First-principles data

CsPrO2 (space group P63/mmc) by r²SCAN => bulk modulus 74 GPa
Co<sub>3</sub>Al<sub>4</sub> (space group R-3m, rhombohedral) by r²SCAN => mean atomic volume 12.7 Å³ per atom
(H<sub>3</sub>O)<sub>2</sub>(N<sub>2</sub>O<sub>5</sub>)(NO<sub>3</sub>)<sub>2</sub> (space group P-1, triclinic) by r2SCAN+rVV10 => net spin moment 0.00 μB/atom
Mo3O2S4 (space group Cm) by evGW0 from r2SCAN => smallest direct gap from eigenvalue self-consistent GW0 1.64 eV